Pb5CdS6 in C2/m
functional: SevenNet-0 (machine-learned potential)
atomic volume: 26 Å³/atom

NaLuTi2O6 in Amm2, external pressure of 2.5 GPa
functional: r2SCAN+rVV10
hole eff. mass (directional harmonic avg.): 1.450 m0

La3Ir8Ag in R3m, biaxial ε∥ = +1.5%, (0001) plane
functional: PET-MAD-S 1.6 (machine-learned potential)
E_strained − E_unstrained: 6.849 meV atom⁻¹
mean biaxial stress (tension positive): 3.830 GPa

TaW in Cmmm, uniaxially strained by +1.5% along [100]
functional: PBEsol
a: 3.254 angstrom
b lattice parameter: 4.546 angstrom
lattice parameter c: 4.490 angstrom
density ρ: 18.24 g/cm^3
mean NN distance: 2.772 angstrom
shortest W–X distance (X in the first shell): 2.772 angstrom

L12 Ni3Fe
functional: PBEsol
density ρ: 9.023 g/cm^3
mean NN distance: 2.471 angstrom
a: 3.495 angstrom
mean distance between the iron site and the 12 closest atoms: 2.471 angstrom
measured: a = 3.55 Å (cP4)

As2Te3 in C2/m, +1.6% uniaxial strain along [100]
functional: HSE06@PBE
computed band gap: 0.6 eV
measured: unstrained As2Te3 (C2/m): band gap = 1.0 eV (298 K)

InGaS2, sheet, +3% biaxial strain in its plane
functional: r2SCAN
remark: doubtful
E_vac − E_VBM: 6.5 eV

SnAsSe, sheet, keeping the GeAsSe lattice
functional: PBEsol
conduction band minimum below the vacuum level: 3.7 eV

Nb2Mo5 in Fmmm, uniaxially strained by -2% along [100]
functional: PBEsol
longest center-to-vertex distance in the Mo coordination polyhedron: 3.220 angstrom
average strain perpendicular to the loading direction: 0.542 %

HgZnSb in P4/nmm
functional: PBE
atomic volume: 27 Å³/atom

hexagonal InGaO3 in P6_3/mmc
functional: LDA
hole eff. mass (directional harmonic avg.): 1.579 m0

PbZrO2Se in P4mm, biaxial ε∥ = -2%, (100) plane
functional: PBE0@PBE
computed lowest direct bandgap: 3.946 eV

CdCu3O4 in P3m1
functional: PBE
atomic volume: 13 Å³/atom

CoPt2Ni in Pmmm, biaxial ε∥ = +1.5%, (100) plane
functional: EAM (force field)
atomic volume: 13 Å³/atom

ordered Hf0.5Ti0.5O2 in P-42_1m, uniaxially strained by +0.5% along [100]
functional: rev-vdW-DF2
atomic volume: 11 Å³/atom

Zn2PCl in P3m1
functional: PBE+D3
atomic volume: 22 Å³/atom

RbNiAlF6 in Imma
functional: PBE+U
net magnetic moment μ: 0.0 μB/atom

V2O5 in Cm, on the lattice of Ta2O5
functional: r2SCAN
electron effective mass: 3.97 m0

AgMnO2 in P6_3/mmc
functional: PBE
remark: not the ground state
density ρ: 6.352 g/cm^3
mean NN distance: 2.055 angstrom
a: 3.072 angstrom
lattice parameter c: 24.92 angstrom
mean distance between the manganese site and the 6 closest atoms: 2.032 angstrom

Sc2SeTe2, sheet
functional: LDA
remark: doubtful
conduction band minimum below the vacuum level: 4.9 eV

InMo3 in Fm-3m
functional: PBEsol
density ρ: 10.20 g/cm^3
mean NN distance: 2.771 angstrom
a: 6.400 angstrom
mean distance between the molybdenum site and the 8 closest atoms: 2.771 angstrom

Ga2TeS in R-3m, +1% biaxial strain in the (10-10) plane, other dimensions held
functional: r2SCAN
mean NN distance: 2.741 angstrom
shortest S–X distance (X in the first shell): 2.693 angstrom
longest center-to-vertex distance in the S coordination polyhedron: 2.716 angstrom

Au2CuInSb in P3m1
functional: PW91
near-Fermi-level density of states (DOS, window half-width ≈ 0.2 eV): 0.353 states/eV per atom

Ag3AuCl4 in I4/mmm
functional: PET-OMat-S (machine-learned potential)
softest optical mode frequency at q = 0 (negative if unstable): 26.30 cm-1